According to DFT-r2SCAN, an O atom (bonded to 1 In, 1 Ga and 1 Zn; 3.90 Å from the defect) at interstitial H (charge +1; as a hydroxyl; nearest metals In at 2.8 Å, Zn at 2.9 Å, In at 3.0 Å, Zn at 3.0 Å and In at 3.1 Å) in underdense amorphous InGaZnO4 of density 5.24 g/cm³ (remark: not checked against measurements; a learned potential made the glass; includes a lasting rearrangement of the glass; without the cell's charged background, about 0.2 eV higher per unit of positive charge; with the core hole its sign may differ) has an initial-state O 1s binding-energy shift (relative to its element's mean in the defect-free film) of 0.38 eV and an initial-state O 1s binding-energy shift (relative to the same atom without the defect) of 0.38 eV.